Simulation summary

crystal; space group; case; theory; calculated band gap [eV]; measured
LiPt5; P6/mmm; -; DFT (PBEsol); 0.00; -
zincblende aluminum antimonide; -; -; rSCAN; 1.48; band gap = 1.6 eV (300 K)
C15 HfW2; Fd-3m, no. 227; uniaxially strained by -1% along [111]; DFT (PBE); 0.00; -
zinc sulphide (ZnS); F-43m, no. 216; in the unit cell of ZnSe; HSE06 hybrid DFT; 2.75; unstrained ZnS (sphalerite, F-43m): band gap = 3.7 eV (0 K)